Task: estimate the rev-vdW-DF2 result for B2NAs (space group C2).
Answer: volume 14.4 Å^3/atom

Q: What does BEEF-vdW give for Co4Pd (space group P-3m1) (remark: doubtful: it includes the strain energy of another functional's geometry)?
A: The formation enthalpy is 0.10 eV/atom.

Q: What does PBEsol give for a neutral Si-site vacancy (site 6 of 8) in GeSi4C2 (space group Cm) (calculated in a cell of 42 atoms)?
A: The N(E) within ~0.4 eV of EF is 0.201 states/eV per atom.

Task: estimate the r2SCAN result for an In-for-Cd substitution in SrCd2As2 (space group P-3m1) (site fraction 1/12) (remark: doubtful).
Answer: substitution energy E_sub 0.68 eV